DFT results

Crystal; Space group; System; Theory; Remark; Substitution energy [eV]
InSc₅N₆; P2/m; point defect O_N (site 3 of 4), 1 out of 12; PBE; -; -2.74
AlScN₂; Cm; point defect Ge_Al (site 1 of 2), 1 out of 9; PET-OMat-S (machine-learned potential); -; 2.56
B1 zirconium nitride; -; point defect O_N, 1 out of 16; LDA; doubtful: it includes the strain energy of another functional's geometry; -1.57
GeSi5N8; I-4; Ce substituting for Si (site 1 of 2), 1 in 10; MACE-MPA-0 (machine-learned potential); -; 0.14
GaIn₃Se₃S; P3m1; point defect Si_Ga, 1 out of 4; rVV10; -; 1.52
wurtzite cadmium selenide; P6₃mc; point defect As_Se, 1 out of 18; r2SCAN; doubtful: it includes the strain energy of another functional's geometry; 2.29
Ti₅Ge₃; P6₃/mcm; point defect Ta_Ti (8-fold site), 1 out of 20; WC; doubtful: it includes the strain energy of another functional's geometry; 0.65
CaCN₂ (calcium cyanamide); R3̄m; point defect Ga_C, 1 out of 8; LDA; doubtful: it includes the strain energy of another functional's geometry; 4.14
ThCr2Si2-type Co₂ScSi₂; -; point defect Ni_Co, 1 out of 10; PBE; doubtful: it includes the strain energy of another functional's geometry; 0.00
Al₃Mg; Cmmm; point defect Ga_Mg, 1 out of 8; PET-OMAD-S (machine-learned potential); -; -0.04
MgZrN2; R-3m; In substituting for Mg, 1 in 7; MACE-MPA-0 (machine-learned potential); -; 2.55
VCa₃CAs₂; P6̄m2; point defect Sb_V, 1 out of 4; PBE; doubtful: it includes the strain energy of another functional's geometry; -1.12
CsCl-type CdSr; -; point defect K_Sr, 1 out of 16; optB88-vdW; doubtful: it includes the strain energy of another functional's geometry; 0.81
MgSnO₂; P2₁/m; point defect Sb_Sn, 1 out of 8; WC; doubtful: it includes the strain energy of another functional's geometry; 1.49
AlGaInP₃; P3m1; point defect Zn_Ga (site 1 of 2), 1 out of 6; r2SCAN+rVV10; doubtful: it includes the strain energy of another functional's geometry; 1.06
MgF₂ (magnesium fluoride); Imma; point defect Bi_Mg, 1 out of 8; PBE; -; 5.87
CrSb₂ (chromium diantimonide); Pnnm; point defect Si_Sb, 1 out of 16; MACE-MPA-0 (machine-learned potential); not the ground state; 0.63
NiCo₂TiSi₅; Imm2; point defect Zr_Ti, 1 out of 4; PBEsol; -; 0.64
Bi₂Pt₂ScY; P4̄m2; point defect Se_Bi (site 2 of 2), 1 out of 8; r2SCAN; doubtful; 0.39
AlIn₅N₆; P3m1; point defect C_N (site 6 of 6), 1 out of 18; SevenNet-0 (machine-learned potential); -; 2.43
InBP2; P-4m2; Sn substituting for In, 1 in 8; revPBE+D3(BJ); doubtful: it includes the strain energy of another functional's geometry; 0.81
Ti₂InLiO₆; R3; point defect Sn_In, 1 out of 4; PET-OMat-S (machine-learned potential); -; 0.42
SnGe2Te3; Cm; In substituting for Sn, 1 in 4; PET-OMAD-S (machine-learned potential); -; 0.00
Ti₃SrBa₂O₉; Pm; point defect Sc_Ti (site 1 of 2), 1 out of 6; r2SCAN; -; 1.57
Zn₃AgTiP₄; P4̄3m; point defect Te_P, 1 out of 16; LDA; doubtful: it includes the strain energy of another functional's geometry; -0.81
beta-Li3PO4; Pmn21; As substituting for P, 1 in 4; PET-OMat-S (machine-learned potential); -; 4.00
WMoSe2Te2; P3m1; Bi substituting for Se (next to 3 Mo), 1 in 8; rev-vdW-DF2; -; 1.94
Nb₃TaSe₈; P2/m; point defect Sb_Nb (site 1 of 2), 1 out of 6; PET-OMat-S (machine-learned potential); -; 2.00
MoSTe; Cm; point defect Sc_Mo (site 1 of 3), 1 out of 9; LDA; -; -0.57
TaSnS2Se2; Pm; Cl substituting for Se (next to 2 Sn and 1 Ta), 1 in 8; rev-vdW-DF2; -; -1.27
AlInSc₂O₆; R3; point defect Ge_Al, 1 out of 4; LDA; -; 5.25
Hg₂CdTe₃; P3m1; point defect Br_Te (next to 4 Hg), 1 out of 12; r2SCAN; doubtful; -0.01